At the RPBE-D3//r2SCAN+rVV10 level, BI3 adsorbed on α-cristobalite SiO2(101) with 4.9 single silanols per nm² (coverage 0.61 per nm², intact) (remark: the same calculation in r2SCAN+rVV10 missed its lab check) shows an electronic adsorption energy ΔE_ads, exothermic negative of -0.68 eV.